{"compound": "a single Ge adatom on bare TiN(111), ending in Ti", "method": "rev-vdW-DF2", "remark": "the program warned about an electronic state", "minimum adatom–Ti distance at the TS of the lowest-barrier hop [angstrom]": 2.53, "vertical distance above the clean surface's outermost atom at the saddle of the minimum-barrier hop [angstrom]": 1.99, "Bader charge at the transition state of the lowest-barrier hop [e]": -0.85, "absolute value of the Hirshfeld-projected spin moment on the adatom, easiest-hop TS [Bohr magnetons]": 0.02}